Computed values

r2SCAN+rVV10 gives the rubidium silver mercury telluride RbAgHgTe2 (Pnma) a bulk modulus K of 32 GPa.